{"compound": "FeBr2·2H2O", "space_group": "Cm", "method": "r2SCAN+U+rVV10", "mass density [g/cm^3]": 3.08}